## PtTe in R-3m, Se substituting for Pt (Se<sub>Pt</sub>), 1 in 14
rev-vdW-DF2 results
remark: doubtful: it includes the strain energy of another functional's geometry
substitution energy: 0.86 eV